We ran OFR2 on TiSn3S4Te4 (C2, no. 5) (+0.75% equibiaxial strain in (100)) and found that its near-Fermi-level density of states (DOS, window half-width ≈ 0.4 eV) is 0.392 states/eV per atom.
We ran PBEsol on Co6PtGe4 (P3m1, no. 156) (-1.5% equibiaxial strain in (0001)) and found that its near-Fermi-level density of states (DOS, window half-width ≈ 0.4 eV) is 1.070 states/eV per atom, its spin polarization around the Fermi energy is -34.58 %, its largest local magnetic moment (spin contribution) is 1.318 Bohr magnetons, its energy relative to the unstrained structure is 5.930 meV/atom and its ⟨σ∥⟩ (tension positive) is -4.803 GPa.
We ran LDA on NiCu10Al3 (P3m1, no. 156) (at a pressure of 4 GPa) (remark: doubtful) and found that its near-Fermi-level density of states (DOS, window half-width ≈ 0.4 eV) is 0.401 states/eV per atom.
When ordered Zr2.5Ti1.5CoAg3 (I4mm, no. 107) (at a pressure of 2.5 GPa) is calculated with PBEsol, the near-Fermi-level density of states (DOS, window half-width ≈ 0.4 eV) is 1.067 states/eV per atom, the spin polarization around the Fermi energy is 3.08 % and the largest local magnetic moment (spin contribution) is 0.576 Bohr magnetons.
We ran PBEsol on Ti2NbCo4Ge4 (Immm, no. 71) (+0.75% equibiaxial strain in (010)) and found that its near-Fermi-level density of states (DOS, window half-width ≈ 0.4 eV) is 0.765 states/eV per atom, its energy relative to the unstrained structure is 1.584 meV/atom and its ⟨σ∥⟩ (tension positive) is 2.484 GPa.
When ordered Hf0.25Zr0.75P (P3m1, no. 156) is calculated with vdW-DF, the near-Fermi-level density of states (DOS, window half-width ≈ 0.4 eV) is 0.315 states/eV per atom.
When NbMoWPt2Si6 (P1, no. 1) (P1 ordering, 0% unlike pairs) is calculated with HSE06 (remark: doubtful: the average over energy may be far from the value at the Fermi level itself, and can even change the other way), the near-Fermi-level density of states (DOS, window half-width ≈ 0.4 eV) is 0.358 states/eV per atom.
We ran HSE06+D3(BJ) on Cu2SnTe3 (P21/m, no. 11) (with the lattice vectors of Cu2TiTe3) and found that its near-Fermi-level density of states (DOS, window half-width ≈ 0.4 eV) is 0.345 states/eV per atom.
When ordered TiTa0.5Nb0.5Co2Al2 (Cm, no. 8) (+3% biaxial strain in (001), no Poisson relaxation) is calculated with r2SCAN, the near-Fermi-level density of states (DOS, window half-width ≈ 0.4 eV) is 0.741 states/eV per atom, the energy relative to the unstrained structure is 28.76 meV/atom and the ⟨σ∥⟩ (tension positive) is 10.58 GPa.
When VPd5Te (P4/mmm) is calculated with OFR2, the near-Fermi-level density of states (DOS, window half-width ≈ 0.4 eV) is 0.797 states/eV per atom and the largest local magnetic moment (spin contribution) is 1.678 Bohr magnetons.
When In4Ga2N3As3 (P3m1) is calculated with r2SCAN-L, the near-Fermi-level density of states (DOS, window half-width ≈ 0.4 eV) is 0.133 states/eV per atom.
We ran HSE12 on HfZr3Si8 (Cm) (Imm2 order) and found that its near-Fermi-level density of states (DOS, window half-width ≈ 0.4 eV) is 0.208 states/eV per atom.
When Zn2HgO3 (C2/m) is calculated with TM, the near-Fermi-level density of states (DOS, window half-width ≈ 0.4 eV) is 0.167 states/eV per atom.
When W2MoSiC4 (P3m1, no. 156) (P3m1 ordering, 10% unlike pairs) is calculated with r2SCAN, the near-Fermi-level density of states (DOS, window half-width ≈ 0.4 eV) is 0.493 states/eV per atom and the E − E(P3m1 order, 20% unlike pairs) is -34.73 meV/atom.
When Sc2NiIn8 (P4/mmm, no. 123) is calculated with PBEsol, the near-Fermi-level density of states (DOS, window half-width ≈ 0.4 eV) is 0.417 states/eV per atom, the shear modulus (VRH average) is 31.47 GPa, the Young's modulus E in the Hill approximation is 82.51 GPa, the single-crystal elastic constant C11 is 124.0 GPa, the single-crystal elastic constant C12 is 39.77 GPa and the single-crystal elastic constant C13 is 51.36 GPa.
We ran HSE06 on CdMnSi (P4/nmm) and found that its near-Fermi-level density of states (DOS, window half-width ≈ 0.4 eV) is 0.259 states/eV per atom and its largest local magnetic moment (spin contribution) is 4.198 Bohr magnetons.
When Ni2In (Pnma, no. 62) is calculated with r2SCAN, the near-Fermi-level density of states (DOS, window half-width ≈ 0.4 eV) is 0.739 states/eV per atom.
We ran rVV10 on MoZrSeTe3 (P3m1) (+2.25% shear strain between [11-20] and [0001]) and found that its near-Fermi-level density of states (DOS, window half-width ≈ 0.4 eV) is 0.375 states/eV per atom, its energy relative to the unstrained structure is 0.520 meV/atom and its shear stress τ is 0.020 GPa.
When PbO2 (Pnma, no. 62) is calculated with OFR2, the near-Fermi-level density of states (DOS, window half-width ≈ 0.4 eV) is 0.590 states/eV per atom.
When NbW3S4Se4 (P-6m2, no. 187) (-1% equibiaxial strain in (0001)) is calculated with TM, the near-Fermi-level density of states (DOS, window half-width ≈ 0.4 eV) is 0.238 states/eV per atom.
When W3VS6Se2 (P3m1, no. 156) (at a pressure of 4 GPa) is calculated with r2SCAN+D3(BJ)-ATM, the near-Fermi-level density of states (DOS, window half-width ≈ 0.4 eV) is 0.092 states/eV per atom, the spin polarization around the Fermi energy is -49.55 % and the largest local magnetic moment (spin contribution) is 0.831 Bohr magnetons.
We ran r2SCAN+D3(BJ) on ordered Hf0.8Zr0.2S1.6Te0.4 (C2/m, no. 12) (at a pressure of 1.5 GPa) and found that its near-Fermi-level density of states (DOS, window half-width ≈ 0.4 eV) is 0.153 states/eV per atom.
We ran PBEsol on Ti8MnWCo2 (C2/m, no. 12) (sheared by +4.5% between the [100] and [010] axes) and found that its near-Fermi-level density of states (DOS, window half-width ≈ 0.4 eV) is 1.310 states/eV per atom, its energy relative to the unstrained structure is 7.577 meV/atom and its shear stress τ is 3.732 GPa.
When Ir2CoPtSi2 (P3m1) is calculated with rev-vdW-DF2, the near-Fermi-level density of states (DOS, window half-width ≈ 0.4 eV) is 0.640 states/eV per atom, the spin polarization around the Fermi energy is -32.07 % and the largest local magnetic moment (spin contribution) is 1.188 Bohr magnetons.